{"formula": "Au4CuSn3", "sg": "Pmm2, orthorhombic", "xc": "DFT (r2SCAN)", "E_form [eV per atom]": -0.03}